DFT-r2SCAN run on hexagonal tin tungsten oxide (Sn5W8O22) in P63/m, self-trapped hole (STH) finished: stabilisation energy of the self-trapped state = 0.14 eV, energy level above the valence band maximum = 0.65 eV, lattice deformation energy = 0.51 eV, activation energy for hopping = 0.09 eV